crystal & symmetry & system & theory & remark & density of states within about 0.2 eV of the Fermi level [states/eV per atom] \\
\hline
molybdenum monocarbide & - & thin (11-20)-oriented layer, about 7 Å thick, with P for the outermost C & DFT-PBEsol & - & 0.565 \\
Lu2Pd2In & P4/mbm & - & DFT-PBEsol & doubtful & 0.562 \\